DFT results

Li3 Mo4 N3 O5 (Cmc2₁) was studied in r2SCANh, where its volume equals 10 Å³/atom.

B2 Cu1 Li3 Pd12 (Cm) was studied in DFT-r2SCAN, where its volume equals 14 Å³/atom.

Within r2SCAN+rVV10, Sc2TaS5 (P-3) is found to have a magnetic moment of 0.0 μB/atom.

HfTi2O5 (Cmcm) was studied in DFT-HSE06, where its magnetic moment equals 0.0 μB/atom.

Within DFT-r2SCAN, C2 Mo1 N4 Ti5 (P3̄m1) is found to have a density of 5.91 g/cm³, an energy above competing phases of 45 meV/atom, a cohesive energy of 6.75 eV/atom and a states at Fermi level of 0.35 per eV per atom.

Be1 Ge2 P2 (F222) was studied in r2SCAN+rVV10, where its density equals 3.91 g/cm³, its energy above competing phases equals 30 meV/atom and its cohesive energy equals 4.06 eV/atom.

Within r2SCAN+U, Al3 Cu4 Fe1 O8 (P3̄m1) is found to have a density of 5.24 g/cm³ and an energy above competing phases of 17 meV/atom.

Within DFT-HSE06, F6 In1 Si1 Tl1 (Fmm2) is found to have a computed least direct gap of 3.83 eV.

Within DFT-PBEsol, antiperovskite Co₃SnC is found to have a density of 9.38 g/cm³, an energy above competing phases of 6 meV/atom and a states at Fermi level of 0.79 per eV per atom.

NiPdF4 (Pnc2) was studied in r2SCAN+U, where its formation energy equals -1.8 eV/atom.

Within DFT-r2SCAN, In1 Mn1 Ti2 (P4/mmm) is found to have a computed band gap of 0.0 eV.

Cu2 O6 Sr2 Y1 (I4/mmm) was studied in DFT-r2SCAN, where its formation energy equals -2.3 eV/atom.

the (001) Ba1 Cu1 Fe1 O5 Y1 surface (P4/nmm) was studied in r2SCAN+U (remark: may be polar), where its surface energy equals 1.0 J/m2.

Bi1 Cd1 Na1 (Pnma) was studied in DFT-r2SCAN, where its magnetic moment equals 0.0 μB/atom.

CuZnFe4O8 (F-43m) was studied in r2SCAN+U, where its formation energy equals -1.5 eV/atom.

B3 La2 N6 Y1 (P1̄) was studied in DFT-HSE06, where its computed band gap equals 3.2 eV.

Within r2SCAN+rVV10, Se5 Sn1 W1 Zn1 (P1) is found to have a magnetic moment of 0.0 μB/atom.

Within DFT-r2SCAN, Ir2 Pt1 Ru1 W1 (Cm) is found to have a computed band gap of 0.0 eV.

Within DFT-r2SCAN, Co1 Cr1 Ga1 Mn1 N4 (P3m1) is found to have a formation energy of -0.4 eV/atom.

Au2 Ru1 S8 (P1̄) was studied in optB86b-vdW, where its magnetic moment equals 0.0 μB/atom.

Ag1 B2 Fe2 Ni3 O10 (Pbam) was studied in DFT-HSE06, where its largest atomic moment equals 4.04 μB, its magnetisation equals 0.00 T and its lead of parallel spins over the best other order equals -44 meV per magnetic atom.

Au1 Bi1 Cd1 Sn1 Sr2 (P3m1) was studied in r2SCAN+rVV10, where its volume equals 28 Å³/atom.

Within r2SCAN+U, the (101̄) Cr1 F7 O2 Tc2 surface (C2) is found to have a surface energy of 1.2 J/m2.

Within DFT-HSE06, Ba1 Fe2 S4 (Cccm) is found to have a computed least direct gap of 2.92 eV.